According to DFT-r2SCAN, an O atom (bonded to 4 In; 3.64 Å from the defect) at an O vacancy holding one H (charge +1; as H on metal; the missing O was bonded to 3 In; nearest metals In at 2.0 Å, In at 2.1 Å, In at 2.8 Å, In at 3.3 Å and In at 3.7 Å) in a-InZnO (In:Zn = 2:1) (remark: not checked against measurements; a learned potential made the glass; without the cell's charged background, about 0.2 eV higher per unit of positive charge; with the core hole its sign may differ) has an O 1s binding energy shift without final-state effects, relative to the O average in the defect-free film of 0.10 eV and a change in the atom's initial-state O 1s binding energy on introducing the defect of -0.03 eV.

At the DFT-PBEsol level, the band of the rock of NH2 bonded to two Hf (4 modes per cell) on aminated monoclinic HfO2(001), with 3.8 bridging NH2 and 3.8 bridging OH per nm² (simulation cell of 1.1 nm²) (remark: not checked against measurements) shows an infrared intensity I⊥ (per cell, field perpendicular to the surface plane) of 1.4 km/mol.

According to DFT-HSE06, diffusion of Zn-site Ga via Zn vacancies in wurtzite ZnO (path: the lowest for long-range travel within one plane, charge -1) (remark: a rival form or path lies close; not checked against measurements) has a lowest eigenvalue of the saddle-point elastic dipole tensor relative to the orientation-averaged ground state (positive for lattice expansion) of -11.8 eV, an intermediate principal value of the saddle-point elastic dipole tensor relative to the orientation-averaged ground state (positive = expansive) of -4.9 eV and a maximum eigenvalue of the elastic dipole difference P_saddle − ⟨Pgs⟩, with ⟨ ⟩ the average over orientations (positive = expansive) of -0.8 eV.

According to r²SCAN+rVV10, the reaction O-[C4H12NSi]* + Hf(NMe2)4 → O-Hf(NMe2)3* + [C4H12NSi]NMe2* (Hf(NMe2)4 = tetrakis(dimethylamido)hafnium) at a full inhibitor layer of bis(dimethylamino)dimethylsilane (bound by SiMe2(NMe2)2 + H* → SiC4H12N* + C2H7N; 2.3 per nm²), less one molecule per cell, on hydroxylated monoclinic ZrO2(-111) facet bearing 4.5 bridging OH groups per square nanometer (supercell area of 1.33 nm²) (remark: not checked against measurements) has a reaction energy from the separated reactants to the adsorbed products of 0.37 eV.